Simulation summary

formula; space group; system; theory; remark; result
individual S atom on an uncovered AlN(10-10) substrate; -; -; DFT-PBEsol; "the same calculation in r2SCAN+rVV10 missed its lab check on barriers; assumes that the spin changes freely along the path"; "adatom migration barrier for hopping in the most favorable direction 1.558 eV; surface migration energy by the hopping mechanism, second easiest direction 1.874 eV"
amorphous ZrSiO4; -; reaction Si-O + H2 → Si-H + H-O of one molecule with one Si-O bond, at one 1.59 Å bond picked for a low transition state, with the attacked Si bonded to 4 O, and the leaving O to 1 Si and 1 Zr at an angle of 126° to the bond; r2SCAN+rVV10; "a learned potential made the glass; other bonds change too; the highest of 2 saddles; the attacked bond doesn't fully break"; ZPE(TS) − ZPE(free gas) − ZPE(empty glass) 0.21 eV
O/β-Mo2N(001) (single adatom, clean surface); -; -; rev-vdW-DF2; not checked against measurements; atomic adsorption energy with respect to the isolated atom (negative means binding) -6.313 eV
tetragonal hafnium silicate; I4_1/amd; Re dopant on a Hf site (Re_{Hf}); DFT (r2SCAN); -; "nearest-neighbour Re–O distance, charge state 0 2.05 Å; Re displacement from the ideal lattice site, charge state 0 0.33 Å; nearest-neighbour Re–O distance, charge state -1 2.11 Å; Re displacement from the ideal lattice site, charge state -1 0.00 Å; nearest-neighbour Re–O distance, charge state -2 2.11 Å; Re displacement from the ideal lattice site, charge state -2 0.61 Å"
the gas-phase protolysis TaF5 + PH3 → Ta(PH2)F4 + HF; -; -; transition-state theory with Eckart tunneling on PW6B95-D3(BJ)//ωB97X-D3(BJ); the same calculation in ωB97M-V missed its lab check on rates; "log10(k∞/cm³ molecule⁻¹ s⁻¹) at 100 °C -30.3; log10(k∞/cm³ molecule⁻¹ s⁻¹) at 200 °C -26.7; log10(k∞/cm³ molecule⁻¹ s⁻¹) at 300 °C -24.3; log10(k∞/cm³ molecule⁻¹ s⁻¹) at 400 °C -22.5"
a-InGaZnO (In:Ga:Zn = 3:2:1); -; "In atom (bonded to 6 O; 3.70 Å from the defect) at an O vacancy (charge 0; the missing O was bonded to 1 In, 1 Ga and 1 Zn; nearest metals In at 1.8 Å, Ga at 2.5 Å, Zn at 2.6 Å, Zn at 2.7 Å and In at 3.3 Å)"; DFT (r2SCAN); "such values missed their lab check, which had only other elements; a learned potential made the glass; it may ionize in a larger cell"; "C_Q (e²qQ/h) of ¹¹⁵In -61 MHz; EFG tensor asymmetry 0.31"
an As vacancy with added F near the interface of Al2O3 on cation-terminated In0.5Ga0.5As(001); -; 7.9 Å into the In0.5Ga0.5As from interface 1, the upper cation-terminated (001) face of In0.5Ga0.5As against Al2O3; hybrid DFT (HSE06); "one site in one model; not checked against measurements"; "binding energy of F relative to an interstitial F 6.6 Å into the In0.5Ga0.5As, EF at the VBM of In0.5Ga0.5As (positive = bound) 2.17 eV; F binding energy, interstitial reference 6.6 Å into the In0.5Ga0.5As (positive = bound), EF at the In0.5Ga0.5As midgap 1.80 eV; Eb (positive = bound) vs. F_i at 6.6 Å depth in In0.5Ga0.5As, EF = E_CBM of In0.5Ga0.5As 1.77 eV"
amorphous In-Ga-Zn oxide (In:Ga:Zn = 1:4:1); -; "O atom (bonded to 1 In and 2 Ga; 3.09 Å from the defect) at an O vacancy (charge +2; the missing O was bonded to 3 Ga; nearest metals Ga at 1.7 Å, Ga at 2.3 Å, Ga at 2.3 Å, Ga at 3.4 Å and Ga at 3.6 Å)"; LAK on r2SCAN geometries; "such values missed their lab check; a learned potential made the glass"; ¹⁷O quadrupolar coupling constant C_Q 5.42 MHz
decomposition of CH3OH* to CH3O* + H* over Ir(111) in the presence of coadsorbed cyclopentadienyl (Cp) at 1.9 nm⁻²; -; cell cross-section 1.61 nm^2; r2SCAN+rVV10//rev-vdW-DF2; "the same calculation in rev-vdW-DF2 missed its lab check on clean surfaces' barriers; the layer has a lower arrangement that the search missed; any barrier to entering the layer is left out"; transition-state energy referenced to the vapour-phase reactant -0.07 eV
cubic tantalum nitride; Fm-3m; isolated 2.2 nm thick (100) slab, number of atomic layers: 10, T: 300 K, transport axis: [011]; PBEsol on rescaled r2SCAN geometries; not checked against measurements; "width-normalized ballistic conductance 32.7 G₀/nm; G_ballistic/A 1.16 ×10¹⁵ S/m²; ballistic conductance per unit area relative to bulk 0.695; σ/σ_bulk (same constant τ) 0.520"
bare hexagonal La2O3(0001); -; "surface O atom (bonded to Mo of the adsorbate; 3.6 Å above the adsorbate-free surface's top heavy atom) beside reacted MoF6 (split into F5MoO (with O from the slab, on La) and F (on La)), coverage 0.83 per nm²"; r2SCAN ΔSCF on r2SCAN+rVV10 geometries; "its lab check passed, but had no case like this; the substrate's O line converged slowly; other products may be lower"; initial-state contribution to the O 1s core-level shift relative to the substrate peak 3.94 eV
a bilayer of SnSSe (S-Sn-Se from the bottom) on ZrS2 in AbC CaB stacking; -; sites lettered from the bottom, anions in capitals, strained to a common lattice; optB86b-vdW; "not checked against measurements; sensitive to the choice of valence shells"; "ΔE_stack vs. AbC AbC 81.62 meV per unit cell; interlayer distance between facing atomic planes 3.543 Å"